DFT results

RPBE gives the (110) facet of potarite (HgPd) an adsorption energy of OH by RPBE of 1.00 eV.

r2SCAN+rVV10 gives AgCuTe4W (#23) a bulk modulus of 24 GPa.